First-principles data

r2SCAN gives an O atom (bonded to 2 In, 1 Ga and 1 Zn; 3.44 Å from the defect) at an O vacancy (charge 0; the missing O was bonded to 2 In and 1 Ga; nearest metals Ga at 1.7 Å, In at 1.9 Å, In at 2.7 Å, In at 3.5 Å and In at 3.6 Å) in InGaZnO₄ with an amorphous structure (remark: such values missed their lab check; a learned potential made the glass) a C_Q (e²qQ/h) of ¹⁷O of 2.25 MHz and an electric field gradient asymmetry parameter of 0.33.
transition-state theory on r²SCAN+rVV10 predicts that the reaction O-H* + MoO2Cl2 → O-MoO2Cl* + HCl at a full inhibitor layer of butanoic acid (bound by nPrCOOH + OH* → C4H7O2* + H2O; 3.4 per nm²), less one molecule per cell, on amorphous SiO₂ with 4.1 OH per 100 Å² of surface (1.45 nm² cell, gas at 10 Pa) (remark: not checked against measurements; one patch of a glass that a learned potential made; the slab has a lower form; with estimated vibrations) has an Arrhenius activation energy of the reaction from the adsorbed state at 400 °C of 0.41 eV, a log10 of the pre-exponential factor for the reaction from the adsorbed state in s⁻¹ at 400 °C of 13.2, a log k (base 10, k in s⁻¹) for the surface reaction from the adsorbed state at 400 °C of 10.2, a log10(k_rev/s⁻¹) at 400 °C of 11.8 and a lg of the reactive collision probability at the surface at 400 °C of -2.1.
PBEsol on HSE06 geometries predicts that W on the Hf site (W(Hf)) in monoclinic hafnia in P2₁/c (charge -1, spin 3/2, about C1 symmetry, nucleus: W with 7 O at 2.03 to 2.72 Å, part of the defect and with the most spin) (remark: transition-metal guests' couplings missed their lab check; much of the isotropic part may be the PAW potential's error; the PAW potential made test molecules' isotropic parts too large; the orbital term is left out, and may be large; the isotropic part lacks core polarization) has an isotropic component of the ¹⁸³W hyperfine interaction of -94.7 MHz.
rev-vdW-DF2 gives MoCpN adsorbed on Mo(110) (remark: this method missed its lab check) a ΔE_form (ref. Mo(s), CH₄(g), NH₃(g), H₂(g)) of 3.35 eV.
HSE06 + transition-state theory with r²SCAN prefactors predicts that an O vacancy in amorphous Ga-Zn oxide (Ga:Zn = 2:1) (168-atom sample no. 1) (remark: a learned potential made the glass; not checked against measurements) has a log D (base 10, D in cm²/s) at 100 °C with EF pinned at the CBM and trapping in the 0 charge state of -32.9, a log D (base 10, D in cm²/s) at 200 °C with EF pinned at the CBM and trapping in the 0 charge state of -26.1, a log D (base 10, D in cm²/s) at 300 °C with EF pinned at the CBM and trapping in the 0 charge state of -21.6 and a log D (base 10, D in cm²/s) at 400 °C with EF pinned at the CBM and trapping in the 0 charge state of -18.5.
rev-vdW-DF2 gives the reaction Ru(PhEt)(chd)* → Ru(PhEt)* + chd* on Ru(10-15) (PhEt: ethylbenzene, chd: 1,3-cyclohexadiene) (remark: this method puts whole depositions too far uphill; a bond is so stretched that an adsorbate may be little more than its pieces) an energy of reaction with all species adsorbed separately of -0.82 eV.
RPBE at r²SCAN's lattice predicts that a C interstitial (Cᵢ) in diamond cubic silicon in Fd-3m (charge 0, C2v symmetry) has a minimum C-Si bond distance at the defect in the 64-site cell with one k-point of 1.750 angstrom.
HSE06 predicts that a C interstitial (Cᵢ) in 4H-silicon carbide in P6₃mc (net spin 0 μB at charge +2 and 1 μB at charge +1) has a charge-state transition level (+2/+1) referenced to the VBM of 1.00 eV and a charge-state transition level (+2/+1) under the CBM of 2.14 eV.